formula & symmetry & theory & theoretical min. direct gap [eV] \\
\hline
Sr₄PBiO & No. 107 & DFT-HSE06 & 1.743 \\